Simulation summary

Ag3CuY4Te8 in P-4 by GGA-PBEsol -> electron effective mass 1.11 m_e
Kr (krypton) in Fm-3m, at 6 GPa by TASK (remark: doubtful) -> electron effective mass 0.39 m_e [experimental value: Kr (solid, Fm-3m) at ambient pressure: electron mass 0.5 m_e (from Wannier series of methyl iodide impurity, impurity absorption spectra)]
CFN in P4/nmm by rVV10 -> electron effective mass 0.73 m_e
AgAl2S3I in Cm by GGA-PBEsol -> electron effective mass 0.24 m_e
C15H10O2 in P-1 by r2SCAN+D3(BJ) (remark: doubtful: the cell isn't fully relaxed) -> electron effective mass 3.49 m_e
YTaN2O in Ima2 by HLE17 -> electron effective mass 0.49 m_e
ZnGeIn2O5 in P3m1 by rev-vdW-DF2 -> electron effective mass 0.21 m_e
La2LuScO6 in P-6m2 by SOGGA -> electron effective mass 0.50 m_e
ordered Mg0.125Cd0.5Zn0.375S in P3m1, +0.8% uniaxial strain along [0001] by GAM -> electron effective mass 0.21 m_e
Li4HF3 in Pm-3m by r²SCAN (remark: doubtful: the differences between the cells may be largely numerical noise or rounding) -> electron effective mass 1.32 m_e
N-niobium(V) oxide by optB88-vdW -> electron effective mass 0.67 m_e [experimental value: Nb2O5 (α): electron mass 4 m_e (oxygen-deficient, n-type, Seebeck effect)]
Hg3Be5S7Se in P3m1 by GGA-PBEsol -> electron effective mass 0.18 m_e
BaPbSn2O6 in Pmm2, -4.5% biaxial strain in the (010) plane, other dimensions held by TPSS -> electron effective mass 0.29 m_e
C4H9NSe3 in P212121 by HSE06+D3 -> electron effective mass 1.55 m_e
ZnSnSi2O6 in R-3 by r2SCAN+rVV10 -> electron effective mass 1.21 m_e
Pb2ZrSnO6 in Pmm2, +2% biaxial strain in the (001) plane, other dimensions held by WC -> electron effective mass 0.37 m_e